Computed values

## orthorhombic CoCu (No. 38)
r2SCAN results
net magnetization: 0.9 μ_B/atom